CH3CH2I(ads) → C2H5(ads) + I(ads) on Ru(0001) at an I precoverage of 4.9 nm⁻² (A = 1.02 nm²) was studied in harmonic transition-state theory on RPBE//rev-vdW-DF2 (remark: any barrier to entering the layer is left out; further bonds break past the saddle), where its log10 of the reaction probability per collision from the gas (300 °C, if the layer doesn't block it) equals -12.7.

Within harmonic transition-state theory on r²SCAN+rVV10//rev-vdW-DF2, the reaction NH3* → NH2* + H* on Mo(110) precovered with 6.2 I per nm² (1.12 nm² cell) (remark: the same calculation in rev-vdW-DF2 missed its lab check on clean surfaces' barriers; any barrier to entering the layer is left out) is found to have a log10 of the reaction probability per collision from the gas (300 °C, if the layer doesn't block it) of -3.4.

the reaction Al(C2H5)3* → Al(C2H5)2* + C2H5* on Al-terminated γ-TiAl(110) precovered with 17.5 F per nm² (A = 1.37 nm²) was studied in harmonic transition-state theory on optB88-vdW//rev-vdW-DF2 (remark: the same calculation in rev-vdW-DF2 missed its lab check on clean surfaces' barriers; the layer has a lower arrangement that the search missed; the barrier may be too high, as the path starts above the reactants' lowest state; the surface itself rearranges; the search may have missed a lower arrangement of the layer; may include a further rebuilding of the surface; any barrier to entering the layer is left out; may be too fast, as any rise to the separated fragments isn't counted), where its log10 of the reaction probability per collision from the gas (300 °C, if the layer doesn't block it) equals -2.1.

Within harmonic transition-state theory on r²SCAN+rVV10//rev-vdW-DF2, the reaction N2H4* → 2 NH2* on Ir(111) precovered with 2.9 PF3 per nm² (1.03 nm² cell) (remark: the same calculation in rev-vdW-DF2 missed its lab check on clean surfaces' barriers; the barrier may be too low, as DFT didn't follow the whole path; any barrier to entering the layer is left out) is found to have a log10 of the reaction probability per collision from the gas (300 °C, if the layer doesn't block it) of 0.0.